Calculated properties

We ran DFT (LDA) on the (010) surface of K2CdO2 (Pbcn) (12.3 Å film) and found that its E$_{surf}$ is 0.77 J m⁻².
We ran DFT (LDA) on a SnFe$_3$(111) slab (Pm$\bar{3}$m) (6.5 Å thick layer) and found that its electronic DOS in a window of about ±0.2 eV centered on the Fermi energy is 0.740 states/eV per atom, its spin polarization ratio near the Fermi energy is -47.02 % and its highest spin magnetic moment among all atomic sites is 2.284 μ_B.